formula, space group, system, theory, remark, result
Hf5MoRu4, P4/mmm, -, PET-OMat-S (machine-learned potential), -, bulk modulus 186 GPa
orthorhombic Sr2Pt4Zn3Ga intermetallic, "C222, No. 21", "Au_Zn center (4-fold site), 1 in every 9 substituted", MS-B86bl, doubtful: it includes the strain energy of another functional's geometry, substitution energy 0.61 eV
tetragonal Nb3Ir4Zn intermetallic, "P4/mmm, No. 123", "(110) slab, d_slab = 4.0 Å", r2SCAN, -, density of states within about 0.2 eV of the Fermi level 0.736 states/eV per atom
orthorhombic yttrium scandium aluminum oxide YScAl2O6, "Pmn2_1, No. 31", -, r2SCAN, -, formation energy -3.60 eV per atom
hexagonal tungsten monocarbide, -, "Fe_W center, 1 in every 18 substituted", BEEF-vdW, -, substitution energy 2.05 eV
rhombohedral Ba2BiTaO6, -, "Mg_Bi center, 1 in every 4 substituted", MACE-MPA-0 (machine-learned potential), -, substitution energy -2.98 eV
Ta3NbW8, P3m1, "neutral Ta vacancy (next to 1 Nb and 7 W), 36-atom cell, from the pure elements", PBEsol, -, formation energy 4.10 eV
tetragonal Ba3Mg2 intermetallic, "P4/mmm, No. 123", -, PBEsol, -, volume 43.3 Å³ per atom
monoclinic SrGeSe3, "C2/m, No. 12", -, PBEsol, -, volume 27.0 Å³ per atom
Pt3Si, C2/m, "Au substituting for Si, 1 in 8", MGGAC, -, density of states within about 0.4 eV of the Fermi level 0.436 states/eV per atom
tetragonal MgHg4S4Te, "I-4m2, No. 119", -, r2SCAN, -, volume 27.1 Å³ per atom
monoclinic nickel zirconium germanide Ni2Zr3Ge4, "C2/m, No. 12", "V_Zr× center (8-fold site), vs. pure elements, 27 atoms/cell", SevenNet-0 (machine-learned potential), -, formation energy 2.00 eV
tetragonal BaGa3Al4 intermetallic, "P4/mmm, No. 123", "H_i× center, vs. pure elements, 32 atoms/cell", AM05, doubtful: it includes the strain energy of another functional's geometry, formation energy 0.39 eV
orthorhombic Mn2IrRh2PtAlGa, "I2_12_12_1, No. 24", -, PBEsol+DMFT, -, largest lasting moment of a d shell in the paramagnet 3.876 μB; largest instantaneous moment of a d shell 3.992 μB
trigonal PdAg5Sn2 intermetallic, "P3m1, No. 156", "V_Sn× center (next to 3 Ag, 3 Pd and 6 Sn), 32-atom simulation cell", PBEsol, -, density of states within about 0.4 eV of the Fermi level 0.359 states/eV per atom
monoclinic MnPtSe2S2, "P2/m, No. 10", -, r²SCAN+rVV10, not the ground state, bulk modulus 41 GPa
cubic gallium mononitride, -, "W_Ga center, 1 in every 16 substituted", LDA, doubtful: it includes the strain energy of another functional's geometry, substitution energy 4.69 eV
Ba2AuSb, -, "(110) film, about 12 Å thick (on the ordered crystal's own axes), with P for the outermost Sb", PBEsol, -, mean distance to the nearest neighbour 3.282 Å; height between the outermost atoms 8.329 Å; distance from a replaced site to the nearest atom of the rest of the film 3.203 Å
TaNb, Fd-3m, "Ti substituting for Nb, 1 in 16", PBEsol, -, substitution energy 0.07 eV
orthorhombic Cd4Zn4Se7Te, "Pmm2, No. 25", "V_Zn× center (site 1 of 4), vs. pure elements, 32 atoms/cell", PBEsol, -, formation energy 2.99 eV
Nb5Si3, P63/mcm, "Mn substituting for Nb (8-fold site), 1 in 20", PBEsol, -, substitution energy 0.53 eV
CdNb2O6, C2/m, -, r2SCAN, -, elastic Debye temperature 422.7 K
tetragonal Ca4RhPd3 intermetallic, "P4/mmm, No. 123", "Rh_Pd× center (site 1 of 3), vs. pure elements, 32 atoms/cell", HSE06, doubtful: it includes the strain energy of another functional's geometry, formation energy 0.78 eV
monoclinic francium aluminum antimonide Fr2AlSb2, "C2/c, No. 15", "Cd_Al center, 1 in every 6 substituted", r2SCAN, -, substitution energy 0.86 eV
orthorhombic titanium vanadium carbide TiV2C2, "Immm, No. 71", "(010) slab, d_slab = 8.0 Å", HISS, -, density of states within about 0.2 eV of the Fermi level 0.374 states/eV per atom
hexagonal plutonium(III) chloride, "P6_3/m, No. 176", "He_i× center, 24-atom simulation cell", PBEsol, -, largest shift of a host atom 0.040 Å
Sn2O3, -, sheet, HSE06, -, ionization energy 5.89 eV
Al5GaNP3As2, Pm, -, PBEsol, -, formation energy -0.47 eV per atom
triclinic copper(II) niobate, "P-1, No. 2", -, PBEsol, not the ground state, elastic Debye temperature 448.0 K
BaCo2Ga5, Immm, "(010) surface, 13.7 Å film", N12, -, work function 3.33 eV
monoclinic Si2CGe, "Pm, No. 6", "V_Si× center (site 8 of 8), 32-atom simulation cell", HSE12s, -, density of states within about 0.4 eV of the Fermi level 0.122 states/eV per atom
monoclinic hafnium zirconium titanium nitride HfZr3Ti2N4, "Cm, No. 8", -, r²SCAN-L, -, density of states within about 0.4 eV of the Fermi level 0.438 states/eV per atom